Calculated properties

the third transition state in the aqueous cleavage of the Ge-N bond of GeF3-NHGe(OH)3 (a cluster model of the oxidised surface of a nitride of Ge) by acid hydrolysis with H3O⁺ (3 further explicit waters, etchant at 1 mol/L, associative path; at this point: H transfer) was studied in ωB97M-V/SMD//B3LYP-D4, where its Ge-N Wiberg bond order (bond to the leaving group) equals 0.58, its intrinsic atomic orbital charge on the central Ge equals 1.89 e and its intrinsic atomic orbital charge on the leaving N equals -0.89 e.
Within ωB97M-V/SMD//B3LYP-D4, the fourth intermediate in the aqueous cleavage of the Ge-N bond of GeF3-NHGe(OH)3 (a cluster model of the oxidised surface of a nitride of Ge) by H2O2 (keeping its O-O bond) (3 further explicit waters, etchant at 1 mol/L, associative path; at this point: adduct) is found to have a Ge-N Wiberg bond order (bond to the leaving group) of 0.47, an intrinsic atomic orbital charge on the central Ge of 1.78 e and an intrinsic atomic orbital charge on the leaving N of -0.88 e.
the fourth transition state in the aqueous cleavage of the Ge-N bond of GeF3-NHGe(OH)3 (a cluster model of the oxidised surface of a nitride of Ge) by HF (3 further explicit waters, etchant at 1 mol/L, associative path; at this point: Ge-F forms and H transfer) was studied in ωB97M-V/SMD//B3LYP-D4, where its Ge-N Wiberg bond order (bond to the leaving group) equals 0.55, its intrinsic atomic orbital charge on the central Ge equals 1.84 e, its intrinsic atomic orbital charge on the leaving N equals -0.87 e and its Ge-F Wiberg bond order (forming bond) equals 0.06.